Computed values

InGaZnO4 (P2/m), Li on Zn's site next to N on O's site, Ga and Zn ordered in rows, charge +3, spin 1/2, on the O site with 2 Ga and 2 Zn at a mean 1.99 Å, about C1 symmetry, nucleus: Li with 2 O at 1.74 to 1.80 Å, 1 N at 1.86 Å and 1 Ga at 2.59 Å, part of the defect, 1.86 Å from the atom with the most spin | DD-PBE0 on HSE06 geometries | isotropic HFCC of ⁷Li: 23.1 MHz | b(⁷Li) in A∥ = a + 2b: 4.67 MHz | quadrupole coupling constant χ(⁷Li): -0.35 MHz | atomic spin population (Voronoi partitioning): 0.026 electrons